DFT results

Q: What does PBEsol give for the (100) tetragonal CoRu₃Sc₄ surface [I4/mmm, No. 139] (6.7 Å film)?
A: The E_surf is 2.14 J/m².

Q: What does AM05 give for the (110) tetragonal Cu₂V surface [I4/mmm, No. 139] (8.8 Å film) (remark: doubtful: it includes the strain energy of another functional's geometry)?
A: The E_surf is 2.47 J/m².

Task: estimate the HSE06 result for the (100) tetragonal Ni₂PtTi₂ surface [P4/mbm, No. 127] (13.4 Å film) (remark: doubtful: it includes the strain energy of another functional's geometry).
Answer: E_surf 2.45 J/m²

Q: What does WC give for the (110) orthorhombic BiInCuCo surface [Pmc2₁, No. 26] (6.4 Å film) (remark: doubtful: it includes the strain energy of another functional's geometry)?
A: The E_surf is 0.72 J/m².

Q: What does HSE06 give for the (11-20) surface of SrInAlGe2 [P3m1] (4.4 Å film) (remark: doubtful: it includes the strain energy of another functional's geometry)?
A: The E_surf is 0.68 J/m².

Q: What does SCAN+rVV10 give for the (110) tetragonal In₄MgSr₅ surface [P4/mmm, No. 123] (11.4 Å film) (remark: doubtful: it includes the strain energy of another functional's geometry)?
A: The E_surf is 0.66 J/m².

Q: What does r2SCAN give for the (010) surface of Ca3Cu2O5 [Immm] (3.8 Å film)?
A: The E_surf is 1.31 J/m².

Task: estimate the LDA result for the (001) surface of NaReF6 [Fm-3m] (8.4 Å film) (remark: doubtful: it includes the strain energy of another functional's geometry).
Answer: E_surf 0.25 J/m²

Q: What does vdW-DF-cx give for the (110) surface of CoNiSi [Pnma] (5.9 Å film) (remark: doubtful: it includes the strain energy of another functional's geometry)?
A: The E_surf is 2.96 J/m².

Q: What does PBEsol give for the (010) surface of Cu2HfS3 [P21/m] (7.3 Å film)?
A: The E_surf is 0.57 J/m².

Q: What does PBEsol+D3 give for the (10-10) surface of Zn6Se5Te [P31m] (6.0 Å film) (remark: doubtful: it includes the strain energy of another functional's geometry)?
A: The E_surf is 0.62 J/m².

Task: estimate the r2SCAN+SOC result for the (100) surface of CsLiCdTe2 [I-4m2] (4.6 Å film) (remark: doubtful: it includes the strain energy of another functional's geometry).
Answer: E_surf 0.29 J/m²